- GaPtSm (Pnma): r²SCAN volume 20.1 Å³ per atom
- La₃Ge₂Si₂ (C2/m): r²SCAN volume 25.1 Å³ per atom
- C₉H₄Ag₂N₂O₃ (C2/c): r2SCAN+rVV10 volume 12.6 Å³ per atom
- Cu₂AgF₆ (P2₁/c): r²SCAN volume 12.6 Å³ per atom